DFT results

formula	space group	method	remark	energy of mixing from Zr3Ni4Ge2Si2 and Hf3Ni4Ge2Si2 in the Immm structure [meV/atom]
HfZr2Ni4Ge2Si2	Immm	vdW-DF-C09	doubtful: it includes the strain energy of another functional's geometry	11.89